DFT results

CdI2-type hafnium diselenide, at 1 GPa by LDA => volume 22.6 Å³ per atom
GaNaO4Zn2 (I-42m, No. 121) by mTASK => computed smallest direct gap 3.368 eV
Mg3Zn4O7 (R3m), +3% biaxial strain in the (0001) plane by HSE06 => computed smallest direct gap 2.917 eV
GeSnS3Se (Pm) by r2SCAN+D3(BJ) (remark: doubtful) => electron effective mass 0.52 electron masses
Al2AsP (P-4m2, No. 115), at 2 GPa by PET-MAD-S 1.6+D3(BJ) (machine-learned potential) => volume 20.9 Å³ per atom
Ga2PoSe4 (I4/m, No. 87) by LDA => electron effective mass 0.20 electron masses
Mg2Rb2SnTe4 (C2/m, No. 12) by PET-OMat-S (machine-learned potential) (remark: without LO-TO splitting) => highest zone-center phonon 283 cm⁻¹
BaBr2Ca2I4 (C2, No. 5) by r²SCAN => formation energy -2.20 eV per atom
Ni2Ag3 (R-3m) by r2SCAN+rVV10 => volume 14.5 Å³ per atom
Ba2O3Sr (Immm, No. 71) by rigid-ion Morse (force field) (remark: without LO-TO splitting) => highest zone-center phonon 372 cm⁻¹
Br4VZn (C2/m, No. 12) by rVV10 (remark: not the ground state) => lowest optical phonon at the zone centre (negative if imaginary) 68.55 cm⁻¹
CoMnNi5Pt (P4/mmm, No. 123) by PBEsol => magnetic moment 1.02 μB per atom
Al2AsSb (R3m) by r2SCAN+D3(BJ) => computed smallest direct gap 0.911 eV
CuAu-I ordered As2GaIn by r²SCAN => volume 25.5 Å³ per atom
wolframite nickel tungstate, -0.75% biaxial strain in the (010) plane by r²SCAN (remark: not the ground state) => magnetic moment 0.33 μB per atom
PdNi2Al (P4/mmm), -1.5% uniaxial strain along [001] by r²SCAN => computed band gap 0.00 eV
Ag2Al4CuPt (P3m1, No. 156) by SevenNet-0 (machine-learned potential) => formation energy -0.35 eV per atom
AuLiS (Cmcm, No. 63) by vdW-DF3-opt2 => lowest optical phonon at the zone centre (negative if imaginary) 47.44 cm⁻¹
Ag2Cl6RbY (R-3, No. 148), on the lattice of KAg2YCl6 by evGW@r2SCAN => computed band gap 6.42 eV
Pd2GaAl2 (P-3m1) by TM => formation energy -0.63 eV per atom
HfNa2O6Se (R-3, No. 148) by PBEsol => hole mass (harmonic mean over directions) 2.758 m_e, shear modulus (Hill average) 88.39 GPa, Young's modulus (Hill average) 222.6 GPa, elastic constant C11 291.5 GPa, elastic constant C12 89.22 GPa
Ga2InRh (I-4m2, No. 119) by SCAN => formation energy -0.10 eV per atom
Rh7Sn (Fm-3m, No. 225) by PET-MAD-S 1.6 (machine-learned potential) => longitudinal speed of sound in a polycrystal 5.586 km/s, transverse speed of sound in a polycrystal 3.059 km/s, elastic Debye temperature 418.3 K
AsMoP (Cmc2_1, No. 36) by LDA => volume 15.2 Å³ per atom